Calculated properties

[optB86b-vdW on r2SCAN geometries] Ta (elemental tantalum) [Im3̄m], Hf diffusing by the vacancy mechanism, on Ta's site, paired with a vacancy of Ta (remark: the same calculation in r2SCAN missed its lab check on differences between solutes): activation energy of diffusion with equilibrium vacancies = 3.60 eV, diffusion activation energy at constant vacancy concentration = 0.41 eV
[HSE06] GaAs (gallium monoarsenide), O–Se defect pair (O_{As}–Se_{As}), charge +1, spin 1/2, about Cs symmetry, nucleus: Ga with 2 As at 2.46 Å and 1 Se at 2.58 Å, with the most spin (remark: this charge is never the stable one; the isotropic part lacks core polarization): isotropic hf interaction constant a of ⁶⁹Ga = 2469 MHz, ⁶⁹Ga anisotropic hyperfine parameter b (A∥ = a + 2b) = 75.0 MHz
[HSE06] InGaZnO₄ (indium gallium zinc oxide) [P2/m], F–W defect pair (F_{O}–W_{In}), with its cations ordered, on the In site with 6 O neighbours at a mean 2.19 Å and the O site with 1 Ga + 3 In neighbours at a mean 2.15 Å, net spin 1 μB at charge +3 and 2 μB at charge +2 (remark: the pair isn't bound at some charges; from an extrapolated curve; such barriers missed their lab check, and real ones can be far lower): ΔEb for electron capture, q = +3 (classical, from potential energy curves along the configuration coordinate) = 0.06 eV, Marcus electron-capture barrier, q = +3 = 0.05 eV, Marcus-theory energy barrier to hole capture, initial charge +2 = 0.48 eV
[HSE06] Ge (germanium), substitutional I dopant (I_{Ge}) (remark: an unsure finite-size correction; spin-orbit coupling matters here, and is left out; a charge may not be stable; this method missed its lab check): acceptor level (0/−) above Ev = 0.74 eV, acceptor level (0/−) below Ec = 0.02 eV
[HSE06 ΔSCF on r2SCAN+rVV10 geometries] dehydrated amorphous SiO₂ with strained, exposed Si sites and 1.4 free OH/nm², surface Si atom (bonded to 4 O, and to C of the adsorbate; 1.4 Å below the adsorbate-free surface's top heavy atom) beside intact adsorbed HfCp2Me2, coverage 0.69 per nm² (remark: its lab check passed, but had no case like this; one small patch, and a learned potential made the glass; the surface is metastable, as it has a lower form; partly dissociated, with a bond stretched by over 18%; at best metastable, as a reacted form is lower): Si 2p3/2 binding energy (referenced to the vacuum level of the adsorbate-free surface, calibrated to one measured line) = 108.59 eV, silicon 2p3/2 core-electron binding energy shift (ΔCEBE) from the same level in the substrate = -0.26 eV
[r2SCAN] indium zinc oxide (amorphous, 5 In per 1 Zn), O atom (bonded to 3 In and 1 Zn; 3.15 Å from the defect) at an O vacancy holding two H (charge 0; as two H on metals; the missing O was bonded to 3 In; nearest metals In at 2.0 Å, In at 2.3 Å, In at 2.5 Å, Zn at 2.9 Å and In at 3.4 Å) (remark: not checked against measurements; a learned potential made the glass; with the core hole its sign may differ): initial-state chemical shift of the O 1s binding energy from its mean in the defect-free film = 0.38 eV, initial-state ΔBE(O 1s) vs. the same atom without the defect = 0.03 eV
[r2SCAN on r2SCAN+rVV10 geometries] distorted cubic TaN(100) without adsorbates, C atom (bonded to 3 H and N; one of 8 alike) of intact adsorbed Hf(NMe2)4, coverage 0.65 per nm² (remark: the thin slab distorts; the surface is metastable, as it has a lower form; the hole is probably overscreened in this small cell; a charge-transfer final state, so the main line may lie higher): Bader charge of C with the core hole (hole charge included) = -0.78 e, gain in QTAIM electron population of the adsorbate due to the core hole (exaggerates the charge transfer) = 0.79
[transition-state theory on RPBE//r2SCAN+rVV10] Si₂N₂O (amorphous, surface groups per nm²: 1.7 NH₂, 3.4 OH, 3.4 NH), etch step (*NH)2(*O)Si(OH) + HF(g) + NH3(g) → (*NH)2SiF(OH) + *OH + NH3(g) (HF breaking the Si-O back bond, with NH3 as the proton's relay), at the Si that starts bonded to O at 1.62, O at 1.66, N at 1.70 and N at 1.73 Å, whose 1.66 Å bond breaks, 1.18 nm² cell (remark: r2SCAN+rVV10 missed its lab check on barriers; a higher saddle may lie on the way; a proton is already shared or passed in the adsorbed state; its edge-sharing tetrahedra may be unusually reactive; one patch of a glass that a learned potential made; one site of one small amorphous model; the surface is metastable, as it has a lower form): log₁₀[k(25 °C)/s⁻¹] for reaction from the adsorbed complex = -15.9, log₁₀[k(250 °C)/s⁻¹] for reaction from the adsorbed complex = -3.6, log₁₀[k(600 °C)/s⁻¹] for reaction from the adsorbed complex = 2.8
[PBEsol] clean Si(001)-2×1, band of the symmetric Si-Cl stretch of Cl bonded to Si (mixed with the motion of the slab's own bonds; Ge-Si stretch of Si bonded to three Cl and Ge; the lower in wavenumber of 2 such; one mode per cell) at the reacting site after the step SiHCl3(g) → SiCl3* + H* (at the two atoms of one dimer (bare Si and bare Ge)), 2.4 nm² cell (remark: the product may have lower forms): avg. bond length (stretching bonds) = 2.054 Å
[LAK ΔSCF on r2SCAN geometries] gallium zinc oxide (amorphous, 2 Ga per 1 Zn), Ga atom (neighbours O at 1.91, 1.92, 2.11 and 2.17 Å; H at 1.54 Å; nearest metal Ga at 2.83 Å; 1.54 Å from the defect) at an O vacancy with one H 2.6 Å away (charge -1; as H on metal; the missing O was bonded to 3 Ga; the metals nearest to the vacant site are Ga at 1.4 Å, Ga at 1.6 Å, Ga at 2.2 Å, Ga at 3.4 Å and Zn at 3.4 Å) (remark: not checked against measurements; a learned potential made the glass; metals trap two of the electrons; without the cell's charged background, about 0.2 eV higher per unit of positive charge): core-electron binding energy shift ΔCEBE of Ga 2p from the Ga mean in the defect-free film = 0.08 eV
[PBEsol on r2SCAN geometries] Os [P63/mmc], Sc migration by the vacancy mechanism, on Os's site, paired with a vacancy of Os (remark: not checked against measurements): in-plane migration barrier, (001) plane = 3.18 eV, upper bound on the migration barrier for three-dimensional diffusion = 3.29 eV, maximum saddle-point energy of the dopant-moving jumps, with the lowest dopant–vacancy pair as zero = 1.11 eV, binding energy of the solute–vacancy pair (positive values mean binding) = 0.38 eV
[ωB97M-V/SMD//B3LYP-D4] splitting of the silicon–hydrogen bond of SiH(GeH₃)(OH)–H (a cluster mimicking SiGe) by HF dissolved in water, 3 further explicit waters, etchant at 1 mol/L, associative path (remark: this method missed its lab check): gas-phase electronic component of the free-energy barrier at 25 °C = 23.0 kJ mol⁻¹, implicit-solvent correction to the activation free energy at 25 °C = -1.8 kJ mol⁻¹, ZPE correction to the activation free energy at 25 °C = -1.2 kJ mol⁻¹, thermal enthalpy term ΔH‡_therm of the Gibbs energy of activation at 25 °C = 0.1 kJ mol⁻¹, −TΔ‡S (25 °C) = 48.0 kJ mol⁻¹
[HSE06 on r2SCAN geometries] indium zinc oxide (amorphous, 1 In per 1 Zn), O atom (bonded to 1 In and 2 Zn; 3.08 Å from the defect) at an O vacancy holding one H (charge +1; as H on metal; the missing O was bonded to 1 In and 3 Zn; nearest metals In at 1.8 Å, Zn at 2.1 Å, Zn at 2.3 Å, Zn at 3.1 Å and Zn at 3.3 Å) (remark: such values missed their lab check; a learned potential made the glass; includes a lasting rearrangement of the glass): electric quadrupole coupling constant C_Q of the O-17 nucleus = 2.90 MHz
[ωB97M-V/SMD//B3LYP-D4] the aqueous cleavage of the Si-O bond of SiF3-OGa(OH)2(H2O) (a cluster model of a silicate of Ga) by water, 3 further explicit waters, in pure water, associative path (remark: this method missed its lab check; the metal has fewer neighbors than in many solids, so may react far more easily than its film; the metal may hold too few waters; forms with a further bridge, which can be much lower, were left out): Gibbs free energy of activation ΔG‡ at 25 °C for the greatest climb from the reactants or any previously reached minimum = 37.9 kJ mol⁻¹, per-bond log10 TST rate (rate in s⁻¹) in water alone at T = 25 °C = 6.1
[ωB97M-V//ωB97X-D3(BJ)] the gas-phase dissociation BCl2(NC4H8)⁻ → BCl(NC4H8) + Cl⁻, ligand: pyrrolidino (remark: not checked against measurements; the ion is at best metastable; a dipole-bound anion wouldn't show in this basis): fragmentation energy at 0 K = 1.01 eV
[ωB97M-V/SMD//B3LYP-D4] the first transition state in the aqueous cleavage of the Si-Ge bond of Si(GeH3)(OH)F-GeH3 (a cluster model of SiGe) by F⁻, 3 further explicit waters, etchant at 1 mol/L, associative path; at this point: Si-F forms: Wiberg bond order (WBO) of the silicon–germanium bond to the leaving group = 0.91, q_IAO(central Si) = 1.21 e, q_IAO(leaving Ge) = 0.17 e, WBI(Si–F, forming) = 0.17
[LDA on r2SCAN+rVV10 geometries] substrate-free HfO₂ film with a thickness of 6 cation layers, cut parallel to the (111) plane of the polar Pca21 crystal, polar axis c, 1×2 cell, with 2 × (OH⁻ added on the positive face and H⁺ added on the negative face), doped with 2 Al for Hf and 1 O vacancy per 90 Å² cell, dopants in the outermost cation layer at the polarization's negative face (remark: the same calculation in r2SCAN+rVV10 missed its lab check; includes a lasting rearrangement of the host): E(Al in the given layer) − E(Al at the film center) = -1.123 eV per Al
[DD-PBE0 on HSE06 geometries] rutile tin(IV) oxide, In-on-Sn substitution (In_{Sn}), charge 0, spin 1/2, about Cs symmetry, nucleus: In with 6 O at 2.09 to 2.29 Å, part of the defect, 2.29 Å from the atom with the most spin: indium-115 quadrupole coupling constant eQV_zz/h = 158 MHz, Voronoi spin population of the atom = -0.004 electrons
[DD-RSH-CAM] HfZrO4 [P-1], interstitial Mn, an ordered alloy (remark: a lower state may be missing; this method missed its lab check): q_min (lowest stable charge state) = -1 e
[r2SCAN + T-matrix] C (carbon) [Fd3̄m], substitutional O dopant (O_{C}), charge +2 (remark: not checked against measurements): minimum resonant phonon-scattering frequency, sharp or broad, from the phase shifts δ(ω) = 8.3 THz
[RPBE] La at the Σ7 (321)[-111] symmetric tilt grain boundary in bcc Mo, one solute atom per 0.93 nm² (remark: only its sign in r2SCAN was checked against measurements): Rice-Wang strengthening energy per solute atom (positive = strengthening, negative = embrittling), solute in its most stable site on either fracture surface = -2.46 eV
[r2SCAN+rVV10//rev-vdW-DF2] splitting of surface-bound CH₃OH into surface-bound CH₂OH and one hydrogen adatom on iridium (111) precovered with methylcyclopentadienyl at an areal density of 1.9 nm⁻², 1.61 nm² cell (remark: the same calculation in rev-vdW-DF2 missed its lab check on clean surfaces' barriers): barrier height from the adsorbed reactant to the transition state = 0.68 eV, transition-state energy relative to the separately adsorbed products = 0.97 eV
[rev-vdW-DF2] SiF₃ on IrSi(011) (axes b < a < c), Si termination, precovered with 10.2 F per nm², 1.57 nm² cell (remark: the surface itself rearranges; the layer rearranges into a lower form than its reference; an adsorbed state may be short-lived; the layer has a lower arrangement that the search missed; the search may have missed a lower arrangement of the layer; may include a further rebuilding of the surface): shortest Si–Ir bond length between adsorbate and surface = 2.39 Å, longest F–Si bond in the adsorbed species = 1.61 Å
[rev-vdW-DF2//r2SCAN+rVV10] TiSi₂(C54)(001), rearranged from the bare surface, at 11.5 adsorbed S per nm², reaction H2S(g) → S(surface) + H2(g), 1.57 nm² cell (remark: not checked against measurements; a rebuilt layer, which a real surface needn't reach): mean reaction energy between zero coverage and this coverage = -1.38 eV